First-principles data

TaP (I41md) / PBEsol / elastic stiffness c44: 119.3 GPa / Poisson's ratio (Hill): 0.264 / longitudinal sound velocity vl (polycrystalline): 5.813 km s⁻¹ / S-wave velocity of the polycrystalline material: 3.293 km s⁻¹ / Debye temperature from elastic wave velocities: 437.6 K